Calculated properties

According to rMS-RPBEl, Pd2CaGeSi (space group I4mm, #107) (remark: doubtful: it includes the strain energy of another functional's geometry) has an energy of formation of -0.76 eV/atom.